## Sr₂In [#189]
PET-OMAD-S (machine-learned potential) results
formation energy per atom: -0.32 eV/atom

## Mg5Zn [Amm2], +1% biaxial strain in the (100) plane
r2SCAN meta-GGA results
d_max from Mg to its first coordination shell: 3.319 Å
(100) out-of-plane strain: -0.363 %

## trinickel silicide [#221], ε_biax = -2% in the (110) plane
AM05 results
average volume per atom: 10.1 Å³ per atom

## Mg₅Pt₆Al [#71]
HSE06 hybrid DFT results
average volume per atom: 15.2 Å³ per atom

## Sc₂C₃N₆ [#167], at 10 gigapascals
HSE06 hybrid DFT results
theoretical direct band gap: 4.546 eV

## Rh₃ReAs₄ [#6], under biaxial strain of +2% in the (001) plane, other dimensions fixed
r2SCAN meta-GGA results
D(E) averaged from about 0.2 eV below to about 0.2 eV above EF: 0.536 states/eV per atom
strain-induced change in total energy: 15.52 meV atom⁻¹
average in-plane normal stress (+ tensile, − compressive): 7.428 GPa

## CuAgGa₂S₃Te [#8]
MS2 results
remark: doubtful
directionally averaged hole effective mass (harmonic mean): 0.296 m₀

## MnFeIn [#62]
SevenNet-l3i5 (machine-learned potential) results
remark: doubtful: it relaxed to a cell whose proportions differ from the given one's by over 8%
modulus of rigidity (Hill average): 29.75 GPa
isotropic Young's modulus in the Voigt–Reuss–Hill (VRH) scheme: 79.65 GPa
ν_VRH: 0.339
aggregate compressional wave velocity VP: 3.910 km/s
polycrystalline transverse sound velocity: 1.932 km/s
Debye temperature from elastic wave velocities: 258.1 K

## C3H9ClSn [P21/m]
r²SCAN+D3(BJ) results
formation energy per atom: -0.26 eV/atom

## Ag₂Sn₃Pb [#224]
DFT (PBEsol) results
formation energy per atom: 0.04 eV/atom

## Sc₂FeRu₃C₂P₂ [#8], ε_biax = -1.6% in the (100) plane
PET-MAD-S 1.6 (machine-learned potential) results
average volume per atom: 13.0 Å³ per atom

## Ca₃W₂N₆ [#139], ε_biax = +2% in the (001) plane
r2SCAN meta-GGA results
lattice constant a: 3.971 Å
c: 19.47 Å
theoretical density: 6.187 g/cm3
mean nearest-neighbour distance: 2.060 Å
distance from tungsten to the closest atom in its first coordination shell: 1.800 Å
d_max from W to its first coordination shell: 2.020 Å